Calculated properties

aqueous oxidation of the Si-H bond of SiH(CH3)2-H (a cluster model of hydrogen-rich SiC or SiCO) by H2O2, 3 further explicit waters, etchant at 1 mol/L, one-step oxidation
functional: DLPNO-CCSD(T)/CBS//B3LYP-D4 plus ωB97M-V/SMD solvation
remark: this method missed its lab check
Gibbs energy of the reactant complex relative to the separated reactants (25 °C): 29.5 kJ/mol
Gibbs energy of the transition state relative to the separated reactants (Si-O forms, H-O forms, Si-H breaks and O-O breaks, 25 °C): 152.3 kJ/mol
Gibbs energy of the product complex relative to the separated reactants (25 °C): -419.5 kJ/mol

cleavage of the Si–O bond by aqueous HF2⁻ in the Si(OSiH3)(OH)2-OSiH3 cluster model of SiO2, 1 further explicit water, etchant at 1 mol/L, associative path
functional: r2SCAN-D4/SMD//B3LYP-D4
remark: this method missed its lab check; with so few waters the separated reactants lie too high, so the etchant seems too reactive
Gibbs energy of the reactant complex relative to the separated reactants (25 °C): 0.4 kJ/mol
Gibbs energy of the first transition state relative to the separated reactants (Si-F forms, 25 °C): 38.2 kJ/mol
Gibbs energy of the intermediate relative to the separated reactants (adduct, 25 °C): 21.0 kJ/mol
Gibbs energy of the second transition state relative to the separated reactants (Si-O breaks and H transfer, 25 °C): 31.2 kJ/mol
Gibbs energy of the product complex relative to the separated reactants (25 °C): 1.9 kJ/mol

the aqueous cleavage of the Hf-O bond of Hf(OH)F2-OHf(OH)3 (a cluster model of HfO2) by acid hydrolysis with H3O⁺, 3 further explicit waters, etchant at 1 mol/L, hydrolysis
functional: LC-ωPBE-D3(BJ)/SMD//B3LYP-D4
remark: this method missed its lab check; includes the metal's uptake of water; the metal may hold too few waters; forms with a further bridge, which can be much lower, were left out
Gibbs energy of the reactant complex relative to the separated reactants (25 °C): -144.2 kJ/mol
Gibbs energy of the transition state relative to the separated reactants (Hf-O breaks, 25 °C): -75.0 kJ/mol
Gibbs energy of the product complex relative to the separated reactants (25 °C): -104.0 kJ/mol

cleavage of the Si–N bond in the silicon nitride model cluster Si(NHSiH3)F2-NHSiH3 by aqueous HF2⁻ in the presence of NH4⁺, 3 further explicit waters, etchant at 1 mol/L, its parts already together, associative path
functional: PBE0-D3(BJ)/SMD//B3LYP-D4
remark: this method missed its lab check
Gibbs energy of the reactant complex relative to the separated reactants (25 °C): 21.1 kJ/mol
Gibbs energy of the first transition state relative to the separated reactants (Si-F forms, 25 °C): 36.8 kJ/mol
Gibbs energy of the first intermediate relative to the separated reactants (adduct, 25 °C): 3.3 kJ/mol
Gibbs energy of the second transition state relative to the separated reactants (2 H transfers, 25 °C): 17.5 kJ/mol
Gibbs energy of the second intermediate relative to the separated reactants (adduct, 25 °C): 0.5 kJ/mol
Gibbs energy of the third transition state relative to the separated reactants (Si-F forms, 25 °C): 24.2 kJ/mol